| Formula | Symmetry | System | Theory | Remark | Initial-state S 2p binding-energy shift from the perfect crystal (one atom 2.3 Å from the defect's centre) [eV] | Initial-state Mo 3d binding-energy shift from the perfect crystal (mean over 2 atoms 2.4 Å from the defect's centre) [eV] | Initial-state S 2p binding-energy shift from the perfect crystal (mean over 2 atoms 2.8 Å from the defect's centre) [eV] | Initial-state S 2p binding-energy shift from the perfect crystal (mean over 2 atoms 3.3 Å from the defect's centre) [eV] | Initial-state Mo 3d binding-energy shift from the perfect crystal (one atom 3.5 Å from the defect's centre) [eV] | Initial-state S 2p binding-energy shift from the perfect crystal (mean over 2 atoms 3.5 Å from the defect's centre) [eV] |
|---|---|---|---|---|---|---|---|---|---|---|
| 2H-molybdenum disulphide | P6$_3$/mmc | substitutional titanium on the molybdenum site complexed with substitutional carbon on the sulfur site, 2H polytype, experimental lattice constants, charge state 0 | r2SCAN | such values missed their lab check, which had only other elements | 0.57 | -0.24 | -0.41 | -0.08 | -0.09 | -0.43 |